formula  symmetry  theory  remark  result  measured
Zr3Rh4Ga8  Fm-3m  DFT-r2SCAN  -  total magnetic moment per atom 0.00 Bohr magnetons per atom  -
monoclinic ZrSnO4  P2/c  r2SCAN+rVV10  -  heat of formation -2.83 eV atom⁻¹  -
Co2As2O7  P21/c  r2SCAN+U  -  modulus of elasticity in shear 43 GPa; Young's modulus (Y) 114 GPa  -
monoclinic MgCrO4  C2/m  DFT-HSE06  -  calculated E_g^dir 3.78 eV  -
orthorhombic Hf3Sn  Cmcm  r2SCAN+rVV10  -  total magnetic moment per atom 0.00 Bohr magnetons per atom  -
stannite Cu2ZnSnSe4  -  r2SCAN+rVV10  -  crystallographic density D_x 5.72 g cm⁻³; ΔE vs. competing phases 11 meV atom⁻¹; cohesive energy (E_coh) 3.48 eV atom⁻¹; DOS at E_F 0.00 per eV per atom  density 5.67 g/cm³ (stannite, 298 K)
triclinic Zn4Cr3Ti(P2O7)4  P1  r2SCAN+U  the magnetic order is undecided  max. atomic moment 3.14 Bohr magnetons; net magnetization 0.33 T; energy by which FM order is favored over the best competing order 0.0 meV per magnetic atom  -
orthorhombic Ta5Ga2Sn(111) slab  Fmmm  the study of adsorption in HSE06+D4 (starting from r2SCAN's structures)  -  OH adsorption energy (HSE06+D4) -2.004 eV  -
tetragonal La5AgSe8  I-4  DFT-HSE06  -  calculated E_g^dir 2.33 eV  -
Ba7W16AsO48  P1  r2SCAN+U  -  crystallographic density D_x 7.05 g cm⁻³; ΔE vs. competing phases 114 meV atom⁻¹  -
monoclinic Al2Si2O7  C2/c  DFT-r2SCAN  -  heat of formation -3.15 eV atom⁻¹  Al2Si2O7 (phase not stated): formation enthalpy -767.5 kcal/mol (298 K)
orthorhombic Y3AlO6(110) slab  Cmc2_1  RPBE  -  RPBE ΔE_ads(*F) 0.44 eV  -